Calculated properties

In2Al2BP5 (Cm), (010) biaxial strain, ε = +1.2% | GFN1-xTB (tight binding) | strain energy 2.645 meV/atom | mean in-plane stress σ∥ (positive = tensile) 1.673 GPa
CsRbV2N4 (F-43m), -2.4% biaxial strain in the (001) plane | r²SCAN | strain energy 8.898 meV/atom | mean in-plane stress σ∥ (positive = tensile) -3.245 GPa
Zr5S4 (I4/m), +1.5% biaxial (001) strain at constant perpendicular cell length | SevenNet-l3i5 (machine-learned potential) | strain energy 6.670 meV/atom | mean in-plane stress σ∥ (positive = tensile) 3.231 GPa
IrCo4 (C2/m), -2.4% uniaxial strain along [100], other dimensions held | PET-OMat-S (machine-learned potential) | strain energy 7.315 meV/atom | σ_uniaxial (tensile > 0) -8.356 GPa
Ca3GeO (Imma), uniaxial [100] strain of +1% | PBEsol | strain energy 0.767 meV/atom | σ_uniaxial (tensile > 0) 1.192 GPa
rhombohedral graphite (C) (R-3m), -1.5% uniaxial strain along [11-20] | r²SCAN+rVV10 | strain energy 6.870 meV/atom | σ_uniaxial (tensile > 0) -16.70 GPa
kesterite-type Cu2ZnGeTe4, uniaxial [001] strain of +1.5% | optPBE-vdW | strain energy 0.724 meV/atom | σ_uniaxial (tensile > 0) 0.565 GPa
Na2SeS (P6_3mc), (10-10) biaxial strain, ε = -1.6% | PET-OMat-S (machine-learned potential) | strain energy 1.851 meV/atom | mean in-plane stress σ∥ (positive = tensile) -0.741 GPa
HfZr2Pd4As4 (Pm), +1.5% uniaxial strain along [001] | r²SCAN | strain energy 2.031 meV/atom | σ_uniaxial (tensile > 0) 2.417 GPa
rock-salt CdO, (001) biaxial strain, ε = -1% | PET-MAD-S 1.6 (machine-learned potential) | strain energy 1.849 meV/atom | mean in-plane stress σ∥ (positive = tensile) -2.352 GPa
YSi2 (P6/mmm), uniaxial [0001] strain of +2% | PBEsol (remark: doubtful) | strain energy 2.684 meV/atom
AlB2 (P6/mmm), +1% uniaxial strain along [1-100] | PET-OMat-S (machine-learned potential) | strain energy 1.368 meV/atom | σ_uniaxial (tensile > 0) 5.089 GPa
CaAg6Ge2 (P4/mmm), +2% biaxial (001) strain at constant perpendicular cell length | PET-OMat-S (machine-learned potential) | strain energy 6.314 meV/atom | mean in-plane stress σ∥ (positive = tensile) 2.443 GPa
LaAu2Li2 (I4/mmm), (001) biaxial strain, ε = -0.8% | CHGNet 0.3.0 (machine-learned potential) | strain energy 0.471 meV/atom | mean in-plane stress σ∥ (positive = tensile) -0.443 GPa
ZrRh6Al (P4/mmm), (001) biaxial strain, ε = +2% | r²SCAN (remark: doubtful) | strain energy 9.591 meV/atom
Sc3GaAl4N8 (Cm), (010) biaxial strain, ε = +2% | MACE-MPA-0+D3(BJ) (machine-learned potential) | strain energy 7.953 meV/atom | mean in-plane stress σ∥ (positive = tensile) 5.375 GPa
Mn2FeCo4Ni5 (Pmm2), -1.5% biaxial strain in the (001) plane | MACE-MPA-0 (machine-learned potential) | strain energy 4.006 meV/atom | mean in-plane stress σ∥ (positive = tensile) -3.943 GPa
BaTiAs2O8 (P-3), +4.5% biaxial (0001) strain at constant perpendicular cell length | PBEsol | strain energy 13.73 meV/atom | mean in-plane stress σ∥ (positive = tensile) 3.312 GPa
Mg2ZnAs2 (Ibam), uniaxial [001] strain of +1.5% | TM | strain energy 0.708 meV/atom | σ_uniaxial (tensile > 0) 0.840 GPa
La2Pt3ZnSn4 (P-4m2), (001) biaxial strain, ε = -1.5% | r²SCAN (remark: doubtful) | strain energy 2.317 meV/atom
CrCo2PdN (P4/mmm), uniaxial [001] strain of +0.8% | r²SCAN (remark: doubtful: two programs disagree under PBEsol) | strain energy 0.208 meV/atom | σ_uniaxial (tensile > 0) 0.802 GPa
BaSrAg2Au2Sn2Se8 (P2), (001) biaxial strain, ε = -2% | PET-MAD-S 1.6 (machine-learned potential) | strain energy 3.174 meV/atom | mean in-plane stress σ∥ (positive = tensile) -0.888 GPa
C4H6N4O3Se2 (P-1), (100) biaxial strain, ε = -1.6% | rVV10 | strain energy 0.473 meV/atom | mean in-plane stress σ∥ (positive = tensile) -0.412 GPa
Mo2ReS4Se2 (Cm), +1.5% biaxial (001) strain at constant perpendicular cell length | r²SCAN+D3(BJ) | strain energy 1.452 meV/atom | mean in-plane stress σ∥ (positive = tensile) 1.109 GPa